Calculated properties

r2SCAN meta-GGA run on cubic Laves phase Co2Ta(100) slab, top layer half a layer of Ta, then 2 Co finished: outer atoms move out from slab middle (Ta) = -0.44 Å
r2SCAN with HSE06 band edges run on Be2GeSiAs4 [I-4], Al on Ge's site, in the growth that favours it most finished: formation energy with Fermi level in mid gap = 0.00 eV
r2SCAN with HSE06 band edges run on Ca6O8Sn [Fm-3m], oxygen vacancy, on the 24e position, fractional coordinates 0.22, 0, 0 (remark: further charges may be stable) finished: emission width at 300 K (hole capture at charge +1) = 0.66 eV
r2SCAN meta-GGA run on BaGeO6Te(0001) slab [P-6c2], top layer half a layer of Ba, then 3 O finished: surface energy = 0.95 J/m²
r2SCAN meta-GGA run on BixEu1−xVO4 (x = 0.25) [I4_1/amd], configurationally random alloy finished: mixing energy = 0.4 meV/atom, interaction parameter = 0.013 eV per shared site, net spin moment = 0.75 μB/atom, density = 5.55 g/cm³, volume above Vegard's law = 0.0 %
r2SCAN meta-GGA run on CaIn2Ni(100) slab [Cmcm], top layer CaIn2Ni, then CaIn2Ni finished: surface energy = 1.11 J/m²
r2SCAN with HSE06 band edges run on Li8Ta2O9 [P-1], interstitial Li (remark: further charges may be stable) finished: emission width at 300 K (hole capture at charge 0) = 0.73 eV
r2SCAN meta-GGA run on AsYZr(103) slab [I4/mmm], top layer Zr, then As finished: work function = 3.41 eV
r2SCAN meta-GGA run on Ge3RhSr(101) slab [I4mm], top layer half a layer of Sr, then Ge and Rh finished: work function = 2.87 eV
r2SCAN+rVV10 run on CeI6Na2 [R-3] finished: layer electron affinity = 5.94 eV, layer thickness between outermost nuclei = 3.56 Å, layer strain when freed = 0.0 %, layer spacing in the crystal = 6.91 Å, shortest contact between layers = 4.19 Å
r2SCAN meta-GGA run on BaSr3Ti4O12 [P4/mmm] finished: nearest neighbours (Ti–O) = 1.94 Å, nearest neighbours (Sr–O) = 2.74 Å, nearest neighbours (Ba–O) = 2.78 Å
r2SCAN+U run on BaVOF4 [Fdd2], (100) surface, ending in OF (out of OF3) over 2 F (out of OF3) and Ba2V2F2 finished: moment within spheres of topmost atoms (V) = 0.72 μB
CCSD(T) embedded in RPA+ run on FOY, yttrium vacancy diffusion, rhombohedral, -3 charge state (remark: not checked against measurements) finished: migration barrier (one hop, over the second shortest distance, 3.80 Å) = 3.45 eV
r2SCAN meta-GGA run on Ta3Ru5B2 [P4/mbm], (100) surface, ending in Ta over Ru finished: work function = 4.74 eV
r2SCAN+rVV10 run on AgInxAl1−xTe2 (x = 0.9) [I-42d], configurationally random alloy finished: mean nearest neighbour distances (In–Te) = 2.80 Å, mean nearest neighbour distances (Al–Te) = 2.64 Å
HSE06 hybrid DFT run on tetragonal rutile O2Sn, ruthenium-for-tin substitution (remark: further charges may be stable) finished: transition level above valence band (+1/0) = 1.27 eV, transition level below conduction band (+1/0) = 1.57 eV
r2SCAN meta-GGA run on ZnGa2SeS3 [P1], (201) surface, ending in ZnGa2SeS3 over ZnGa2SeS3 finished: mean surface energy = 0.61 J/m², filled surface states above valence top = 0.64 eV, mean tensile surface stress averaged over directions = 0.1 N/m
HSE06 hybrid DFT run on B4BaO7(100) slab [Pnma], top layer 2 O, then 2 B, from the bulk band edges finished: electron affinity = -1.01 eV
HSE06 hybrid DFT run on CdMgTe2(010) slab [Pmc2_1], top layer CdTe, then MgTe, from the bulk band edges finished: electron affinity = 3.76 eV
r2SCAN with HSE06 band edges run on half-Heusler BiDyNi, hydrogen interstitial, Δμ at the growth limit of lowest defect ΔH_f (remark: further charges may be stable) finished: formation energy with Fermi level at valence band top (charge +1) = 1.21 eV, formation energy with Fermi level at valence band top (charge -1) = 1.74 eV
HSE06 hybrid DFT run on Mg2O4Pd(010) slab [Cmmm], top layer half a layer of PdO2, then O, from the bulk band edges finished: ionization energy = 7.72 eV
r2SCAN with HSE06 band edges run on Sr2ZnO3 [Pnma], La on Sr's site, site 4c at 0.09 0.25 0.22, in the growth that favours it most finished: formation energy with Fermi level in mid gap = -0.48 eV
r2SCAN with HSE06 band edges run on Al2MgN4Si [I-42m], aluminum-on-silicon antisite (remark: further charges may be stable) finished: transition level above valence band (0/-1) = 1.24 eV, transition level below conduction band (0/-1) = 3.24 eV
r2SCAN meta-GGA run on monoclinic Ga2O3, pair made of a carbon-for-oxygen substitution and a tin-for-gallium substitution finished: metastable transition level above valence band (+4/+3) = 0.80 eV, metastable transition level above valence band (+3/+2) = 1.25 eV, metastable transition level above valence band (+2/+1) = 0.58 eV, metastable transition level above valence band (+1/0) = 2.15 eV, metastable transition level above valence band (0/-1) = 2.40 eV
r2SCAN meta-GGA run on Mn2Au5 [C2/m], (001) surface, ending in Au over Mn finished: work function = 4.66 eV
r2SCAN with HSE06 band edges run on B2Ca3N4 [Pnnm], lithium-for-calcium substitution, on the 4g position, fractional coordinates 0.25, 0.24, 0 (remark: further charges may be stable) finished: zero phonon line (electron capture at charge 0) = 3.08 eV, relaxation energy (electron capture at charge 0) = 0.62 eV, mean phonon energy (electron capture at charge 0) = 64 meV, lower bound on the Huang Rhys factor (electron capture at charge 0) = 9.6, classical barrier to nonradiative capture (electron capture at charge 0) = 2.44 eV, emission peak if radiative (electron capture at charge 0) = 2.46 eV
r2SCAN+rVV10 run on orthorhombic PdSe2, Si at infinite dilution (remark: it replaces Se; with a chemical potential of -0.19 eV for the replaced atom) finished: heat of solution from its element = 0.24 eV
r2SCAN meta-GGA run on CrO3Yb(100) slab [Pnma], top layer 2 O, then Yb finished: surface energy = 1.71 J/m²
r2SCAN+rVV10 run on MgHg2Te3 [Cmc21], (010) surface, ending in MgHg2Te3 over MgHg2Te3 finished: tensile surface stress averaged over directions = 0.2 N/m
r2SCAN meta-GGA run on Mg2N3Ta(110) slab [Cmc2_1], top layer N, then MgTaN, from the bulk band edges finished: ionization energy = 4.47 eV
r2SCAN meta-GGA run on diamond (C), pair made of substitutional phosphorus and substitutional silicon (remark: the host may rearrange around P_C–Si_C(-3)) finished: metastable transition level above valence band (-2/-3) = 4.32 eV
HSE06 hybrid DFT run on O6SnSr4(10-11) slab [R-3c], top layer O, then 2 Sr, from the bulk band edges finished: ionization energy = 4.68 eV